First-principles data

Calculations on a free-standing 0.92 nm thick (100) film of ZrN (space group Fm-3m) (4 atomic layers, 300 K, current along [001]) with PBEsol on rescaled r²SCAN geometries (remark: not checked against measurements) yield a ballistic conductance per unit width of 11.3 G₀/nm, a ballistic conductance per unit area of 0.963 ×10¹⁵ S/m², a bulk-normalized ballistic conductance per area of 0.910 and a conductivity normalised by its bulk value at the same constant τ of 0.775.